{"compound": "Ba1 O3 Pd1", "space_group": "P63/mmc", "method": "r2SCAN", "mean electron mass [electron masses]": 1.06}
{"compound": "Be4 Cd1 S2 Se3", "space_group": "Imm2", "method": "AM05", "mean electron mass [electron masses]": 0.43}
{"compound": "Ba2 Mg1 S3", "space_group": "P-3m1", "method": "LMBJ", "mean electron mass [electron masses]": 0.54}
{"compound": "As2 In1 N2 Sb3", "space_group": "P3m1", "method": "HSE06", "mean electron mass [electron masses]": 0.55}